trigonal ZnNiBaF₆ [P312, no. 149]; TASK; largest atomic spin magnetic moment: 1.789 μB
MgV2F6 [C2/m]; r2SCAN+D3(BJ) (remark: not the ground state); largest atomic spin magnetic moment: 2.423 μB